Compound; Case; Method; Remark; Stable charge across the gap of β-Ga2O3 [e]
Ga vacancy with added 3 H near the interface of amorphous Al2O3 on β-Ga2O3(-201); 2.3 Å into the β-Ga2O3 from interface 1; r2SCAN; "one site in one model; shallow levels aren't counted"; 0.00